Formula & Symmetry & Case & Functional & Gap between the layers (at 7.9% shear strain) [Å] & Gap between the layers (at 8.8% shear strain) [Å] & Gap between the layers (at 10.5% shear strain) [Å] \\
\hline
WSe2 & P63/mmc & 2H polytype, in shear on (0001) along [2-1-10], other stresses relaxed & r2SCAN+rVV10 & 3.336 & 3.349 & 3.371 \\